Calculated properties

formula, system, method, remark, result
N2H4 on the bare GaN(10-10) surface, "adsorbed without dissociation, 1.01/nm²", RPBE-D3//r²SCAN+rVV10, not checked against measurements, "adsorption energy, negative when adsorption is favourable -1.81 eV"
MoCl4 on Mo(321) with 7.2 preadsorbed Cl atoms per nm², A = 1.11 nm², optB88-vdW//rev-vdW-DF2, "the same calculation in rev-vdW-DF2 missed its lab check on clean surfaces; the layer rearranges into a higher form than its reference, and a lower one may exist; an adsorbed state may be short-lived; it may split as it lands", "surface binding energy of the adsorbate, Eb (negative if bound) -2.90 eV; ΔE_ads relative to the clean surface (positive = weaker adsorption) 3.00 eV"